Simulation summary

We ran TASK on anatase-type SnO2 (I41/amd) and found that its excess of the minimum direct energy gap over E_g (DFT, TASK functional) is 0.43 eV.